{"formula": "Ti4CrSn3", "sg": "P-31m, no. 162", "xc": "r²SCAN", "theoretical band gap [eV]": 0.0}
{"formula": "Ru: the Ru(0001) surface with 1 O, 2 Ru and 1 H added, structure 6e605e", "xc": "Our DFT code (PBEsol)", "energy from the start [eV]": 0.03}
{"formula": "cadmium dichloride (CdCl2)", "sg": "R-3m, no. 166", "case": "(0001) surface", "xc": "r2SCAN+rVV10", "ionization energy [eV]": 8.3}
{"formula": "Li2Al2TeO7", "sg": "R32, no. 155", "xc": "r2SCAN+rVV10", "volume [Å³/atom]": 13}
{"formula": "mercury thioindate (HgIn2S4)", "sg": "Pmm2, no. 25", "experimental value": "HgIn2S4 (spinel, Fd-3m): density = 5.815 g/cm³ (X-ray density)", "xc": "r²SCAN", "density [g/cm³]": 5.05, "energy above competing phases [meV/atom]": 84, "cohesive energy [eV/atom]": 3.00}
{"formula": "Li3(SO4)F", "sg": "P4/nmm, no. 129", "case": "element: Li, temperature: 600, vacancies: 2", "xc": "PET-MAD, by classical dynamics", "activation energy of Li's diffusion with 2% of its sites empty, in dynamics under a universal potential [eV]": 0.38}
{"formula": "CFI-type SiO2 at 370 K and 1 bar", "case": "SF6 alone", "xc": "Our DFT code (PBE-D4)", "heat of adsorption [kJ/mol]": 40.2, "barrier through the crystal [RT]": 1.19}
{"formula": "ZnAl2O4 spinel", "sg": "Fd-3m", "xc": "G0W0@r2SCAN, before the exciton", "theoretical band gap by G0W0, before the exciton [eV]": 7.21}
{"formula": "InTiSeBr5", "sg": "P2, no. 3", "xc": "r2SCAN+rVV10", "net magnetic moment [μB/atom]": 0.0}
{"formula": "CdTe, doped with 10^19.3 cm⁻³ Li, grown at 1000 °C with anion share 1", "xc": "VASP (PBEsol)", "log10 of the holes per cm³": 19.35, "acceptor level [eV]": 0.0498, "log10 of the solubility per cm³": 21.42, "supersaturation [eV]": -0.545}
{"formula": "CuTcO4", "sg": "I-4, no. 82", "case": "(1 0 0) surface", "xc": "r2SCAN+rVV10", "surface energy [J/m2]": 0.3}
{"formula": "PdPtIn", "sg": "C2/m, no. 12", "case": "(3 1 0) surface", "xc": "r²SCAN", "surface energy [J/m2]": 1.2}
{"formula": "MnP-type PtGe", "sg": "Pnma", "case": "anion: Ge", "xc": "r²SCAN", "energy of hydrolysis to GeH4 [eV per H₂O]": 0.65}
{"formula": "BaGa2SiTe6", "sg": "C2/c, no. 15", "case": "(0 1 0) surface", "xc": "r2SCAN+rVV10", "surface energy [J/m2]": 0.3}
{"formula": "ZrGeO4", "sg": "I41/a", "xc": "DD-r2SCANH with spin-orbit coupling", "excess of the least direct gap over the band gap by DD-r2SCANH [eV]": 0.16}
{"formula": "Sn-doped polar HfO2 with a 3-fold coordinated vacancy next to two Sn atoms at Δμ(O) = −4.5 eV", "xc": "VASP (HSE06 single points, Freysoldt)", "depth of the first electron [eV]": 3.22, "optical depth of the first electron [eV]": 4.85, "binding energy [eV]": 0.464}